Calculated properties

| Formula | Space group | System | Theory | Result |
|---|---|---|---|---|
| CsScSe2 | C2/c | As on Se's site | the study of a defect (r2SCAN, against HSE06's band edges) | E_f(defect) at E_F = (E_V + E_C)/2 for the most favorable chemical potentials 1.48 eV |
| BaNb2O6 | C2221 | interstitial F | the study of a defect (r2SCAN, against HSE06's band edges) | E_f(defect) at E_F = (E_V + E_C)/2 for the most favorable chemical potentials 1.39 eV; formation energy of interstitial F at mid-gap, referenced to elemental F -1.53 eV |
| barium digermanate (BaGe2O5) | Cmce, No. 64 | Ba-site Ag | the study of a defect (r2SCAN, against HSE06's band edges, with one trapped carrier's self-interaction removed) | E_f(defect) at E_F = (E_V + E_C)/2 for the most favorable chemical potentials 1.43 eV |
| In2Ga8As9P | P1 | interstitial H | the study of a defect (r2SCAN+rVV10, against HSE06's band edges) | E_f(defect) at E_F = (E_V + E_C)/2 for the most favorable chemical potentials 2.09 eV |
| Cu2Ga2TeS3 | C2, No. 5 | H interstitial defect | the study of a defect (r2SCAN, against HSE06's band edges) | E_f(defect) at E_F = (E_V + E_C)/2 for the most favorable chemical potentials 1.80 eV |
| Ba4Pt2HfTiO12 | R-3m, No. 166 | Ba-site K | the study of a defect (r2SCAN+rVV10, against HSE06's band edges, with one trapped carrier's self-interaction removed) | E_f(defect) at E_F = (E_V + E_C)/2 for the most favorable chemical potentials 0.09 eV |
| Ga4As2O9 | Pmna, No. 53 | O-site N | the study of a defect (r2SCAN, against HSE06's band edges) | E_f(defect) at E_F = (E_V + E_C)/2 for the most favorable chemical potentials 3.15 eV |
| Li7Ag2As3 | Cc | interstitial H | the study of a defect (r2SCAN+rVV10, against HSE06's band edges) | E_f(defect) at E_F = (E_V + E_C)/2 for the most favorable chemical potentials 1.06 eV |
| ordered BeTe0.25Se0.75 | P3m1, No. 156 | H interstitial defect | the study of a defect (r2SCAN+rVV10, against HSE06's band edges) | E_f(defect) at E_F = (E_V + E_C)/2 for the most favorable chemical potentials 1.27 eV |
| ordered Ga0.5Al0.5Te | R3m, No. 160 | H interstitial defect | the study of a defect (r2SCAN+rVV10, against HSE06's band edges) | E_f(defect) at E_F = (E_V + E_C)/2 for the most favorable chemical potentials 0.89 eV |
| CdGeI4 | P-3m1, No. 164 | H interstitial defect | the study of a defect (r2SCAN+rVV10, against HSE06's band edges) | E_f(defect) at E_F = (E_V + E_C)/2 for the most favorable chemical potentials 1.72 eV |
| Cs4KAu4Br | P4/mmm, No. 123 | K-site Ca | the study of a defect (r2SCAN+rVV10, against HSE06's band edges) | E_f(defect) at E_F = (E_V + E_C)/2 for the most favorable chemical potentials 0.02 eV |
| Bi3O3(AsO4) | R3m, No. 160 | Bi-site Pb | the study of a defect (r2SCAN, against HSE06's band edges) | E_f(defect) at E_F = (E_V + E_C)/2 for the most favorable chemical potentials 1.02 eV |
| SnIrBr5 | P2_1, No. 4 | Sn-site In | the study of a defect (r2SCAN+rVV10, against HSE06's band edges) | E_f(defect) at E_F = (E_V + E_C)/2 for the most favorable chemical potentials 1.21 eV |
| Na3Li3BeS4 | P6_3mc, No. 186 | Be-site Al | the study of a defect (r2SCAN, against HSE06's band edges, with one trapped carrier's self-interaction removed) | E_f(defect) at E_F = (E_V + E_C)/2 for the most favorable chemical potentials 0.12 eV |
| Al4Sb2Te2Se | Cc, No. 9 | Al-site Mg | the study of a defect (r2SCAN+rVV10, against HSE06's band edges, with one trapped carrier's self-interaction removed) | E_f(defect) at E_F = (E_V + E_C)/2 for the most favorable chemical potentials 0.78 eV |